Simulation summary

formula & system & method & remark & result \\
\hline
monoclinic HfO$_{2}$(-111) hydroxylated to 2.3 OH/nm² at terminal sites and 2.3 OH/nm² at bridging sites & reaction O-H* + Ru(EtCp)2 → O-Ru(EtCp)* + EtCpH (Ru(EtCp)2 = bis(ethylcyclopentadienyl)ruthenium), 1.31 nm² of surface per supercell & r2SCAN+rVV10 & not checked against measurements & E(adsorbed products) − E(separated reactants) 0.28 eV; overall reaction energy, separated reactants to separated products 1.99 eV; overall energy change from isolated reactants to isolated products (with annealing of the surface) 1.64 eV; product desorption energy 1.71 eV \\
AlN(0001), with NH2 on three in four of the top Al atoms and NH3 on the rest, carrying the product of Ru(PhEt)(Et-chd) → Ru(PhEt)* + Et-chd & reaction Ru(PhEt)* + H2 → RuH(PhEt·H)*, 1.00 nm² of surface per supercell & rev-vdW-DF2//r2SCAN+rVV10 & not checked against measurements; a structure isn't fully relaxed; the path runs on past a lower product; the polar slab has an unscreened field; the precursor's own reaction is doubtful & E(adsorbed products) − E(separated reactants) -0.24 eV \\
methylated amorphous SiO2 (a model of SiOCH), with 2.8 Si-CH3 and 1.4 OH per nm², carrying the product of O-H* + Ru(EtCp)(NC4H4) → O-Ru(EtCp)* + pyrrole & reaction Ru(EtCp)* + H2 → RuH* + EtCpH, 1.45 nm² of surface per supercell & r2SCAN+rVV10 & not checked against measurements; one patch of a glass that a learned potential made; the reference surface relaxed to a lower form; the slab may have a lower form & overall reaction energy, separated reactants to separated products 3.16 eV; overall energy change from isolated reactants to isolated products (with annealing of the surface) 2.99 eV \\
bare (111) face of copper & reaction [C4H9S]* + AlEt3 → Et* + [C4H9S]AlEt2 (AlEt3 = triethylaluminium) at a full inhibitor layer of butanethiol (bound by BuSH → C4H9S* + ½ H2; 6.1 per nm²), 1.48 nm² of surface per supercell & r2SCAN+rVV10 & not checked against measurements; a surface atom is drawn up, over an unknown barrier & E(adsorbed products) − E(separated reactants) 1.57 eV; overall reaction energy, separated reactants to separated products 2.18 eV \\